First-principles data

We ran r²SCAN ΔSCF on r²SCAN+rVV10 geometries on a C atom (bonded to 2 H, O and C) of intact adsorbed EtOH on bare Ir(111) slab (coverage 0.98 per nm²) and found that its binding energy of the C 1s photoemission line (zero at the Fermi level, calibrated using one measured line) is 286.02 eV.

We ran PBEsol ΔSCF on r²SCAN+rVV10 geometries on a C atom (bonded to 3 H and Al; C-Al 1.95 Å) of intact adsorbed AlMe2Cl on HfO₂ (amorphous, 6.7 surface OH per nm²) (coverage 0.84 per nm²) (remark: its lab check passed, but had no case like this; one small patch, and a learned potential made the glass) and found that its C 1s XPS peak position on a binding-energy scale zeroed at the adsorbate-free surface's vacuum level and calibrated with one measured line is 287.53 eV.

We ran r²SCAN ΔSCF on r²SCAN+rVV10 geometries on a C atom (in C6H18N3Zr; bonded to 3 H and N; C-N 1.45 Å) of reacted ZrCp(NMe2)3 (split into C6H18N3Zr (on Al and O) and C5H5 (on Al)) on bare α-Al2O3(0001) (coverage 0.73 per nm²) (remark: its lab check passed, but had no case like this; other products may be lower) and found that its C 1s XPS peak position on a binding-energy scale zeroed at the adsorbate-free surface's vacuum level and calibrated with one measured line is 290.03 eV.

We ran PBEsol ΔSCF on r²SCAN+rVV10 geometries on a C atom (bonded to 3 H and C; one of 4 alike) of intact adsorbed Ti(OEt)4 on α-cristobalite SiO₂(101) surface with 4.9 single silanol groups per nm² (coverage 0.61 per nm²) (remark: its lab check passed, but had no case like this) and found that its C 1s XPS peak position on a binding-energy scale zeroed at the adsorbate-free surface's vacuum level and calibrated with one measured line is 289.99 eV.